First-principles data

[r2SCAN+rVV10] tetragonal Bi2OS2(001) with a tetragonal BaTiO3(100) overlayer: work of separation = 1.26 J/m², shortest distance across = 2.65 Å